At the HSE06 on r2SCAN+rVV10 geometries level, polar orthorhombic (Pca21) Hf0.5Zr0.5O2 with Ge on 6.25% of the cation sites (clamped to the polar phase's (001) plane at -2% biaxial strain, in its own lowest orientation, one quasi-random Hf15Zr15Ge2O64 cell) (remark: not checked against measurements) shows a top of the occupied states relative to that of the polar orthorhombic Pca2_1 film, anion-aligned of -0.05 eV and a CBM position referenced to the CBM of the polar Pca21 film, using anion alignment of -0.05 eV. According to HSE06 on r2SCAN+rVV10 geometries, charge-compensated Ba-doped tetragonal ZrO₂ (P42/nmc) with Ba on 3.12% of cation sites and vacancies on 1.56% of O sites (coherent with the (001) plane of the polar phase at +1% biaxial strain, in its own most stable orientation, one SQS supercell (Zr₃₁BaO₆₃)) (remark: not checked against measurements; the tetragonal cell is distorted, and is tetragonal only on average) has a top of the occupied states relative to that of the polar orthorhombic Pca2_1 film, anion-aligned of -0.05 eV and a CBM position referenced to the CBM of the polar Pca21 film, using anion alignment of 0.28 eV. According to HSE06 on r2SCAN+rVV10 geometries, Hf₀.₅Zr₀.₅O₂ (polar orthorhombic Pca2₁) doped with Y on 6.25% of the cation sublattice and charge-balanced by vacancies on 1.56% of O sites (coherent with the (001) plane of the polar phase at +1% biaxial strain, in its own most stable orientation, one SQS supercell (Hf₁₅Zr₁₅Y₂O₆₃)) (remark: not checked against measurements) has a top of the occupied states relative to that of the polar orthorhombic Pca2_1 film, anion-aligned of -0.01 eV and a CBM position referenced to the CBM of the polar Pca21 film, using anion alignment of 0.02 eV. According to HSE06 on r2SCAN+rVV10 geometries, Ce-alloyed polar Pca2₁ ZrO₂ with Ce on 6.25% of cation sites (coherent with the (001) plane of the polar phase at 0% biaxial strain, in its own most stable orientation, one SQS supercell (Zr₃₀Ce₂O₆₄)) (remark: not checked against measurements) has a top of the occupied states relative to that of the polar orthorhombic Pca2_1 film, anion-aligned of 0.00 eV and a CBM position referenced to the CBM of the polar Pca21 film, using anion alignment of 0.00 eV. At the HSE06 on r2SCAN+rVV10 geometries level, Hf₀.₅Zr₀.₅O₂ (polar orthorhombic Pca2₁) doped with Ca on 3.12% of the cation sublattice and charge-balanced by vacancies on 1.56% of O sites (coherent with the (001) plane of the polar phase at 0% biaxial strain, in its own most stable orientation, one SQS supercell (Zr₁₆Hf₁₅CaO₆₃)) (remark: not checked against measurements) shows a top of the occupied states relative to that of the polar orthorhombic Pca2_1 film, anion-aligned of 0.00 eV and a CBM position referenced to the CBM of the polar Pca21 film, using anion alignment of 0.00 eV. According to HSE06 on r2SCAN+rVV10 geometries, Sr-doped antipolar orthorhombic Pbca ZrO₂ with 3.12% Sr on the cation sites and 1.56% charge-compensating O vacancies on the O sites (coherent with the (001) plane of the polar phase at +2% biaxial strain, in its own most stable orientation, one SQS supercell (Zr₃₁SrO₆₃)) (remark: not checked against measurements) has a top of the occupied states relative to that of the polar orthorhombic Pca2_1 film, anion-aligned of -0.10 eV and a CBM position referenced to the CBM of the polar Pca21 film, using anion alignment of 0.22 eV. At the HSE06 on r2SCAN+rVV10 geometries level, Hf₀.₅Zr₀.₅O₂ (polar orthorhombic Pca2₁) doped with La on 6.25% of the cation sublattice and charge-balanced by vacancies on 1.56% of O sites (coherent with the (111) plane of the polar phase at 0% biaxial strain, in its own most stable orientation, one SQS supercell (Hf₁₅Zr₁₅La₂O₆₃)) (remark: not checked against measurements) shows a top of the occupied states relative to that of the polar orthorhombic Pca2_1 film, anion-aligned of 0.00 eV and a CBM position referenced to the CBM of the polar Pca21 film, using anion alignment of 0.00 eV. According to HSE06 on r2SCAN+rVV10 geometries, the monoclinic polymorph of ZrO₂ (space group P21/c) (pinned to the (111) surface mesh of the polar phase at +3% biaxial strain, own lowest-energy film orientation) (remark: not checked against measurements) has a top of the occupied states relative to that of the polar orthorhombic Pca2_1 film, anion-aligned of -0.19 eV and a CBM position referenced to the CBM of the polar Pca21 film, using anion alignment of -0.20 eV. At the HSE06 on r2SCAN+rVV10 geometries level, Mg-doped antipolar orthorhombic Pbca Hf₀.₅Zr₀.₅O₂ with 3.12% Mg on the cation sites and 1.56% charge-compensating O vacancies on the O sites (coherent with the (001) plane of the polar phase at -2% biaxial strain, in its own most stable orientation, one SQS supercell (Zr₁₆Hf₁₅MgO₆₃)) (remark: not checked against measurements) shows a top of the occupied states relative to that of the polar orthorhombic Pca2_1 film, anion-aligned of -0.16 eV and a CBM position referenced to the CBM of the polar Pca21 film, using anion alignment of 0.01 eV. According to HSE06 on r2SCAN+rVV10 geometries, Gd-doped antipolar orthorhombic Pbca Hf₀.₅Zr₀.₅O₂ with 6.25% Gd on the cation sites and 1.56% charge-compensating O vacancies on the O sites (coherent with the (111) plane of the polar phase at +1% biaxial strain, in its own most stable orientation, one SQS supercell (Hf₁₅Zr₁₅Gd₂O₆₃)) (remark: not checked against measurements; 4f levels left out) has a top of the occupied states relative to that of the polar orthorhombic Pca2_1 film, anion-aligned of -0.08 eV and a CBM position referenced to the CBM of the polar Pca21 film, using anion alignment of 0.13 eV. At the HSE06 on r2SCAN+rVV10 geometries level, tetragonal (P42/nmc) HfO2 with Ba on 3.12% of the cation sites and compensating vacancies on 1.56% of the O sites (clamped to the polar phase's (111) plane at 0% biaxial strain, in its own lowest orientation, one quasi-random Hf31BaO63 cell) (remark: not checked against measurements; the tetragonal cell is distorted, and is tetragonal only on average) shows a top of the occupied states relative to that of the polar orthorhombic Pca2_1 film, anion-aligned of -0.02 eV and a CBM position referenced to the CBM of the polar Pca21 film, using anion alignment of 0.36 eV. At the HSE06 on r2SCAN+rVV10 geometries level, P42/nmc tetragonal Hf₀.₅Zr₀.₅O₂ containing 6.25% titanium on the metal sites (coherent with the (111) plane of the polar phase at 0% biaxial strain, in its own most stable orientation, one SQS supercell (Hf₁₅Zr₁₅Ti₂O₆₄)) (remark: not checked against measurements) shows a top of the occupied states relative to that of the polar orthorhombic Pca2_1 film, anion-aligned of -0.16 eV and a CBM position referenced to the CBM of the polar Pca21 film, using anion alignment of 0.34 eV. According to HSE06 on r2SCAN+rVV10 geometries, Gd-doped antipolar orthorhombic Pbca ZrO₂ with 6.25% Gd on the cation sites and 1.56% charge-compensating O vacancies on the O sites (coherent with the (111) plane of the polar phase at -2% biaxial strain, in its own most stable orientation, one SQS supercell (Zr₃₀Gd₂O₆₃)) (remark: not checked against measurements; the polar phase is strongly distorted; 4f levels left out) has a top of the occupied states relative to that of the polar orthorhombic Pca2_1 film, anion-aligned of -0.12 eV and a CBM position referenced to the CBM of the polar Pca21 film, using anion alignment of -0.69 eV. At the HSE06 on r2SCAN+rVV10 geometries level, ZrO₂ in the antipolar Pbca structure with a cation-site Ge doping level of 6.25% (coherent with the (001) plane of the polar phase at 0% biaxial strain, in its own most stable orientation, one SQS supercell (Zr₃₀Ge₂O₆₄)) (remark: not checked against measurements) shows a top of the occupied states relative to that of the polar orthorhombic Pca2_1 film, anion-aligned of 0.13 eV and a CBM position referenced to the CBM of the polar Pca21 film, using anion alignment of -0.38 eV. At the HSE06 on r2SCAN+rVV10 geometries level, Sc-doped monoclinic Hf₀.₅Zr₀.₅O₂ (P21/c) with Sc on 6.25% of cation sites and charge-compensating vacancies on 1.56% of O sites (coherent with the (001) plane of the polar phase at -2% biaxial strain, in its own most stable orientation, one SQS supercell (Hf₁₅Zr₁₅Sc₂O₆₃)) (remark: not checked against measurements) shows a top of the occupied states relative to that of the polar orthorhombic Pca2_1 film, anion-aligned of -0.15 eV and a CBM position referenced to the CBM of the polar Pca21 film, using anion alignment of 0.00 eV. At the HSE06 on r2SCAN+rVV10 geometries level, antipolar orthorhombic (Pbca) Hf0.5Zr0.5O2 with Ce on 6.25% of the cation sites (clamped to the polar phase's (001) plane at -1% biaxial strain, in its own lowest orientation, one quasi-random Hf15Zr15Ce2O64 cell) (remark: not checked against measurements) shows a top of the occupied states relative to that of the polar orthorhombic Pca2_1 film, anion-aligned of -0.12 eV and a CBM position referenced to the CBM of the polar Pca21 film, using anion alignment of 0.00 eV.